Calculated properties

[PET-OMat-S (machine-learned potential)] manganese iron nickel phosphide MnFeNi2P2 (Pmn2_1, No. 31), +2% uniaxial strain along [100]: strain energy = 2.263 meV atom⁻¹, tension-positive uniaxial stress = 3.335 GPa
[SevenNet-0 (machine-learned potential)] CNTiZr (P4/mmm, No. 123), +1.5% uniaxial strain along [100] (remark: without LO-TO splitting): highest-frequency Γ mode without LO–TO splitting = 516 cm^-1